First-principles data

HSE06 run on wurtzite AlN (space group P63mc, No. 186), point defect Pt_Al, charge +2, spin 1/2, about Cs symmetry, nucleus: Al with 4 N at 1.85 to 1.94 Å, 2.97 Å from the atom with the most spin, mean of 2 alike (remark: the isotropic part lacks core polarization) finished: ²⁷Al principal hyperfine constant A_ii (smallest in magnitude) = -4.25 MHz, intermediate-magnitude principal component of A(²⁷Al) = -5.40 MHz, principal ²⁷Al hyperfine coupling of largest magnitude = -5.55 MHz
r2SCAN+rVV10 run on monoclinic P21/c ZrO2 co-doped with Mg (6.25%) and Ta (12.5%) on the cation sublattice, zero external stress, random alloy modelled by one Zr26Ta4Mg2O64 SQS finished: effective CN of O = 3.4, mean bond distance of O to its bonded neighbours = 2.123 Å
harmonic transition-state theory on rev-vdW-DF2 run on CH3CH(CH3)OH* → CH3CH(CH2)OH* + H* on Rh(111) precovered with 1.3 hfac nm⁻², 1.57 nm² cell, hfac: hexafluoroacetylacetonate (remark: this method missed its lab check on clean surfaces' barriers; any barrier to entering the layer is left out; may be too fast, as any rise to the separated fragments isn't counted) finished: log10(reaction probability per collision from the gas) at 300 °C, site blocking by the layer ignored = 0.0
PBEsol ΔSCF on r2SCAN+rVV10 geometries run on α-cristobalite SiO2(101) surface with 4.9 single silanol groups per nm², Cl atom (bonded to Al; accepting 2 H bonds from O) of intact adsorbed AlEt2Cl, adsorbed at a surface density of 0.61 × 10¹⁴ per cm² (remark: not checked against measurements) finished: core-level Cl 2p3/2 binding-energy shift (relative to Cl bonded to Al in gaseous AlEt2Cl) = -0.65 eV
rev-vdW-DF2 run on decomposition of adsorbed MoO2 to adsorbed MoO and adsorbed O on silicon-terminated Mo3Si(110) with 14.8 preadsorbed silicon atoms per square nanometer, periodic surface cell of 1.35 square nanometres (remark: this method puts whole depositions too far uphill; the surface itself rearranges; a ligand has nearly left the adsorbed molecule; an adsorbed state may be short-lived; the layer has a lower arrangement that the search missed) finished: energy of reaction with all species adsorbed separately = -1.09 eV
HSE06 run on diamond cubic Si (space group Fd-3m), Au on Si's site next to interstitial Fe, in its lowest form at each charge (remark: the spin is unsure) finished: change in charged-state formation energy at E_F = VBM, q = +1, hydrostatic ΔV/V = -1.5% = 80 meV, change in charged-state formation energy at E_F = VBM, q = +1, hydrostatic ΔV/V = +1.5% = -79 meV, E_f(ε) − E_f(0) for charge state q = +1 with E_F at the VBM, biaxial strain ε = -2% in the (001) plane, most favorable orientation = 55 meV, E_f(ε) − E_f(0) for charge state q = +1 with E_F at the VBM, biaxial strain ε = +2% in the (001) plane, most favorable orientation = -97 meV, formation energy at -1% strain under [110] uniaxial stress relative to the unstrained crystal, charge state +1, energetically most favourable orientation, Fermi level at the valence band maximum = 32 meV, formation energy at +1% strain under [110] uniaxial stress relative to the unstrained crystal, charge state +1, energetically most favourable orientation, Fermi level at the valence band maximum = -53 meV
transition-state theory on r2SCAN+rVV10 run on pristine RuO2(110) surface, reaction H2 → H* + H* (dissociative adsorption), 1.18 nm² simulation cell (remark: this method missed its lab check on barriers; r2SCAN+rVV10's magnetism here may be an artefact) finished: log₁₀ of the rate of crossing the barrier from the gas, per free site, in s⁻¹, at p = 1 Torr and T = 100 °C = 4.4, log₁₀ of the rate of crossing the barrier from the gas, per free site, in s⁻¹, at p = 1 Torr and T = 200 °C = 4.2, log₁₀ of the rate of crossing the barrier from the gas, per free site, in s⁻¹, at p = 1 Torr and T = 300 °C = 4.0, log₁₀ of the rate of crossing the barrier from the gas, per free site, in s⁻¹, at p = 1 Torr and T = 400 °C = 3.9, log10 of the rate coefficient in s⁻¹ for crossing the barrier out of the adsorbed state at 100 °C = 8.1, log10 of the rate coefficient in s⁻¹ for crossing the barrier out of the adsorbed state at 200 °C = 9.0
PBEsol run on Mo (space group Im-3m), solute Pd on the (110) surface, unreconstructed, with the step along [1-11], on the vicinal (5 4 -1) surface with terraces 11.5 Å wide, one Pd per 8.1 Å of step, with Pd as an adatom on the terrace finished: height relative to the unrelaxed terrace = 1.84 Å, d_min(Pd-Mo) = 2.53 Å
r2SCAN run on amorphous indium gallium oxide with an atomic In:Ga ratio of 1:5, O atom (bonded to 3 Ga; 3.05 Å from the defect) at an O vacancy holding one H (charge -1; as H on metal; the missing O was bonded to 1 In and 2 Ga; nearest metals Ga at 1.7 Å, In at 1.9 Å, Ga at 2.1 Å, Ga at 3.1 Å and Ga at 3.6 Å) (remark: such values missed their lab check; a learned potential made the glass; metals trap two of the electrons, and in HSE06 such forms are almost never as stable as charge +1) finished: ¹⁷O quadrupole coupling C_Q (eQV_zz/h) = 5.43 MHz, asymmetry parameter η of the electric field gradient tensor = 0.60
ωB97X-D3(BJ) run on vapor-phase conversion of SnH2(CH3)2 and SiH4 into SnH3(CH3) and SiH3CH3 by exchange of ligands finished: distance between the newly bonded Sn and H atoms in the first product = 1.71 Å, Mayer bond index for the Sn-H bond formed in the first product = 0.95, q_Hirshfeld(Sn) in product 1 = 0.39 e, Si–C internuclear separation for the new bond in the second-listed product = 1.87 Å, MBO of the newly formed Si–C bond in product 2 = 1.10, Si Hirshfeld charge (product 2) = 0.31 e
r2SCAN run on hexagonal BN, point defect N_B, μ_tot(q = +2) = 0 μB, μ_tot(q = +1) = 1 μB (remark: one charge would lose its carrier to a band; such values missed their lab check) finished: Franck–Condon relaxation energy in charge state +2 after a vertical transition from charge state +1 = 0.37 eV, HR factor, q = +2, starting at the q = +1 geometry = 2.9, 1D effective phonon energy ħΩ, charge +2, +2/+1 CCD = 111 meV, Franck–Condon relaxation energy in charge state +1 after a vertical transition from charge state +2 = 0.42 eV, HR factor, q = +1, starting at the q = +2 geometry = 3.2, 1D effective phonon energy ħΩ, charge +1, +2/+1 CCD = 118 meV
r2SCAN ΔSCF on r2SCAN+rVV10 geometries run on bare, unpassivated (-111) surface of the monoclinic polymorph of HfO2, C atom (in C4H13N2Si; bonded to 3 H and N; one of 4 alike) of the adsorbed product of the step SiH(NMe2)3 → SiH(NMe2)2* + NMe2*, adsorbed at a surface density of 0.76 × 10¹⁴ per cm² (remark: its lab check passed, but had no case like this; the product may have lower forms) finished: C 1s core-level binding energy (CLBE, from the surface's pre-adsorption vacuum level, aligned to one measured peak) = 291.51 eV
HSE06 run on rhombohedral Bi2Se3 (space group R-3m), Ti on Bi's site (remark: this method missed its lab check on levels) finished: zero-phonon line energy E_ZPL for capture of a hole by the defect with charge 0 = 0.54 eV, structural relaxation energy after a defect of charge 0 captures a hole = 0.29 eV, average phonon energy for hole capture in charge state 0 = 20 meV, Huang–Rhys factor S (lower bound, hole capture, q = 0) = 14.8, classical NMP hole-capture barrier (initial charge state 0) = 0.05 eV
r2SCAN run on amorphous indium zinc oxide with an atomic In:Zn ratio of 1:5, H atom (of a hydroxyl; nearest O at 1.006 and 1.57 Å; its O has Zn at 1.97 Å (which has 4 O), Zn at 2.01 Å (4 O), Zn at 2.06 Å (4 O)) at interstitial H (charge +1; as a hydroxyl; nearest metals Zn at 2.2 Å, Zn at 2.3 Å, Zn at 2.4 Å, Zn at 2.5 Å and Zn at 2.6 Å) (remark: such values missed their lab check, which had only other elements; a learned potential made the glass) finished: quadrupolar coupling C_Q(²H) = 0.174 MHz, asymmetry parameter η of the electric field gradient tensor = 0.07
HSE06 run on V_Ga(H)_3 defect near the interface of an Al2O3 overlayer on GaN(0001), at a depth of 0.8 Å in GaN, measured from interface 1 between its Ga face (0001) and Al2O3 (remark: one site in one model) finished: net spin polarization N↑ − N↓ in charge state 0 = 0.00 Bohr magnetons
r2SCAN+rVV10 run on a bilayer of H-MoSTe (Te-Mo-S from the bottom) on H-MoSTe (S-Mo-Te from the bottom) in AbA BaB stacking, sites lettered from the bottom, anions in capitals (remark: not checked against measurements) finished: distance from the top atomic plane of the lower layer to the bottom atomic plane of the upper layer = 3.628 Å, frequency of the shearing vibration between rigid layers = 18.8 cm-1, rigid-layer breathing mode frequency = 28.2 cm-1
r2SCAN+rVV10 run on bare Ge(100), with buckled dimers (p(2×2)), reaction GaMe3 → GaMe2* + Me* (dissociative adsorption), 1.28 nm² cell finished: d(Ga-Ge) of the new bond, product = 2.43 Å, d(C-Ge) of the new bond, product = 1.97 Å
r2SCAN+rVV10//rev-vdW-DF2 run on the reaction Si3H8* → SiH3SiH2SiH2* + H* on Ni-terminated δ-Ni2Si(100) (axes b < a < c) precovered with 13.4 Si per nm², 1.05 nm² cell (remark: the same calculation in rev-vdW-DF2 missed its lab check on clean surfaces' barriers; the surface itself rearranges; it binds differently on the clean surface) finished: change in transition-state energy from the clean surface, with both energies relative to the gas = 3.67 eV
HSE06-D3(BJ) on r2SCAN+rVV10 geometries run on bilayer of α-In2Se3-type In2Te3 (fourfold side down) midway between AbBcA BcCaB and AbBcA CaAbC stacking, sites labeled bottom to top, uppercase for anions and lowercase for cations (remark: not checked against measurements; a layer's own planes slip at some shifts, so it may keep its form only by symmetry) finished: electrostatic potential of the top vacuum region relative to the bottom one = -1977.6 mV
r2SCAN run on extra Fe atom in organosilicate glass (SiCOH) with CH2 as a quarter of its bridges, for q = 0, averaged over cells with only the lowest-energy site of each counted (remark: not checked against measurements; the glass is a bond-switching model) finished: dissolution energy relative to bulk Fe = 3.08 eV, solution energy (atomic Fe reference) = -1.55 eV
ωB97X-D3(BJ) run on homogeneous gas-phase silylation step RuF5 + SiH2Cl2 → Ru(SiHCl2)F4 + HF (remark: a species has a lower, rearranged form) finished: distance between the newly bonded Ru and Si atoms in the first product = 2.43 Å, Mayer bond index for the Ru-Si bond formed in the first product = 0.79, q_Hirshfeld(Ru) in product 1 = 0.74 e
PBE0-D3(BJ) on r2SCAN+rVV10 geometries run on amorphous SiO2 with one OH group per six Si atoms (Si36O75H6 model), reaction Si-OH + CH3OH → Si-OCH3 + H2O of one molecule with one Si-OH bond, cleavage of one 1.61 Å bond chosen for a low-lying transition state, between an attacked Si bonded to 4 O and a leaving O bonded to 1 H and 1 Si with a bond angle of 121° (remark: the glass is a bond-switching model; the highest of 2 saddles) finished: calculated Γ-point band gap of the cell at the transition state = 7.38 eV
r2SCAN run on OsAl (space group Pm-3m, No. 221), cobalt diffusing by the vacancy mechanism, substitutional on the Al site, paired with V_Al (remark: this method missed its lab check; an upper bound) finished: E_a for diffusion at constant c_v = 3.90 eV
r2SCAN run on amorphous indium gallium oxide with an atomic In:Ga ratio of 1:2, O atom (bonded to 1 In and 2 Ga; 2.61 Å from the defect) at interstitial H (charge -1; as H on metal; nearest metals Ga at 1.6 Å, Ga at 2.2 Å, Ga at 2.6 Å, In at 2.8 Å and Ga at 3.1 Å) (remark: not checked against measurements; a learned potential made the glass; usually not the lowest form at this charge; without the cell's charged background, about 0.2 eV higher per unit of positive charge; with the core hole its sign may differ) finished: O 1s binding energy shift in the initial-state approximation, relative to the O mean in the pristine film = -0.70 eV, defect-induced initial-state shift in the O 1s binding energy of the same atom = -0.08 eV